{"compound": "lanthanum nickel germanide LaNi₄Ge", "space_group": "Cmmm", "method": "HSE12", "density of states within about 0.4 eV of the Fermi level [states/eV per atom]": 0.370}
{"compound": "KHg2-type SrAl₂", "method": "PBEsol+SOC", "density of states within about 0.4 eV of the Fermi level [states/eV per atom]": 0.367}
{"compound": "Ba₂La₂Te₃S", "space_group": "Cm", "method": "r²SCAN", "density of states within about 0.4 eV of the Fermi level [states/eV per atom]": 0.492, "highest zone-centre vibration of the computed cell [cm⁻¹]": 191.7, "energy of mixing from BaLaTe2 and BaLaS2 in the R-3m structure [meV/atom]": 30.02}
{"compound": "scandium manganese silver carbide Sc₂MnAgC", "space_group": "P4/mmm", "method": "WC", "density of states within about 0.4 eV of the Fermi level [states/eV per atom]": 0.666, "largest spin moment on one atom [μB]": 2.893}
{"compound": "TiMo₃S₆Te₂", "space_group": "P3m1", "system": "+3% (0001) biaxial strain, out-of-plane dimension fixed", "method": "rVV10", "density of states within about 0.4 eV of the Fermi level [states/eV per atom]": 0.272, "energy relative to the unstrained cell [meV/atom]": 22.90, "mean in-plane stress, positive in tension [GPa]": 5.532}
{"compound": "Zr₃C₂Si", "space_group": "P6₃/mmc", "method": "r2SCAN+SOC", "density of states within about 0.4 eV of the Fermi level [states/eV per atom]": 0.276}
{"compound": "Co-Ni-Pt-Ga compound Co₄NiPtGa₆", "space_group": "I4/mmm", "system": "pressurized to 15 GPa", "method": "DFT-LDA", "density of states within about 0.4 eV of the Fermi level [states/eV per atom]": 0.416}
{"compound": "ScHfGe4", "space_group": "Pm", "method": "r²SCAN", "density of states within about 0.4 eV of the Fermi level [states/eV per atom]": 0.279}
{"compound": "lutetium scandium tin oxide Lu₂ScSn₃O₆", "space_group": "C2/m", "method": "HSE", "density of states within about 0.4 eV of the Fermi level [states/eV per atom]": 0.111}
{"compound": "Fe-Mn-Co-Al compound FeMn₂CoAl₂", "space_group": "I4/mmm", "method": "r2SCAN+rVV10", "density of states within about 0.4 eV of the Fermi level [states/eV per atom]": 0.670, "spin polarisation near the Fermi level [%]": -43.42, "largest spin moment on one atom [μB]": 3.358, "energy of mixing from FeCo3Al2 and FeMn3Al2 in the P4/mmm structure [meV/atom]": 66.52}
{"compound": "V-W-Al compound V₄WAl", "space_group": "P4/mmm", "method": "WC", "density of states within about 0.4 eV of the Fermi level [states/eV per atom]": 0.983}
{"compound": "Hf-Nb-Ni compound HfNbNi", "space_group": "P4/nmm", "method": "rMS-RPBEl", "density of states within about 0.4 eV of the Fermi level [states/eV per atom]": 0.820}
{"compound": "Ga₇P₂Bi₄Sb", "space_group": "R3m", "method": "r²SCAN", "density of states within about 0.4 eV of the Fermi level [states/eV per atom]": 0.080}
{"compound": "BaSrMg4Ag6", "space_group": "P6/mmm", "system": "+3% biaxial strain in the (10-10) plane", "method": "r²SCAN", "density of states within about 0.4 eV of the Fermi level [states/eV per atom]": 0.446, "mean in-plane stress, positive in tension [GPa]": 2.550}
{"compound": "WCu4", "space_group": "C2/m", "method": "optB88-vdW", "density of states within about 0.4 eV of the Fermi level [states/eV per atom]": 0.448}
{"compound": "In₂Al₂N₃As", "space_group": "Cm", "method": "DFT-LDA", "density of states within about 0.4 eV of the Fermi level [states/eV per atom]": 0.152}
{"compound": "Pd5Zn", "space_group": "C2/m", "method": "vdW-DF2", "density of states within about 0.4 eV of the Fermi level [states/eV per atom]": 1.333}
{"compound": "cubic MgTi₂O₄", "system": "ε_biax = +3% in the (110) plane", "method": "HSE", "density of states within about 0.4 eV of the Fermi level [states/eV per atom]": 0.324, "energy relative to the unstrained cell [meV/atom]": 11.72, "mean in-plane stress, positive in tension [GPa]": 6.242}
{"compound": "Nb3Mo", "space_group": "P4/mmm", "method": "GGA-PBEsol", "density of states within about 0.4 eV of the Fermi level [states/eV per atom]": 1.096}
{"compound": "nickel silicide NiSi₂", "space_group": "Pnnm", "method": "WC", "density of states within about 0.4 eV of the Fermi level [states/eV per atom]": 0.323}
{"compound": "SnSiGe₂", "space_group": "P-4m2", "method": "SOGGA11", "density of states within about 0.4 eV of the Fermi level [states/eV per atom]": 0.111, "highest zone-centre vibration of the computed cell [cm⁻¹]": 361.9, "energy of mixing from SiGe and SnGe in the F-43m structure [meV/atom]": 44.50}
{"compound": "Ca2MnN2", "space_group": "C2/m", "method": "r²SCAN", "remark": "not the ground state; doubtful: the cell isn't fully relaxed", "density of states within about 0.4 eV of the Fermi level [states/eV per atom]": 0.291, "spin polarisation near the Fermi level [%]": 2.50, "largest spin moment on one atom [μB]": 2.440}
{"compound": "PbGeTe₃", "space_group": "P-31m", "method": "rVV10", "density of states within about 0.4 eV of the Fermi level [states/eV per atom]": 0.574, "highest zone-centre vibration of the computed cell [cm⁻¹]": 241.3}
{"compound": "Ir-Mg-In compound Ir₄Mg₃In₅", "space_group": "P-43m", "method": "r2SCAN+rVV10", "density of states within about 0.4 eV of the Fermi level [states/eV per atom]": 0.377}